First-principles data

[PBE] hexagonal close-packed yttrium, (10-11) slab, d_slab = 8.2 Å: electron work function = 3.15 eV [experimental value: Y (P63/mmc): work function = 3.07 eV (thermionic)]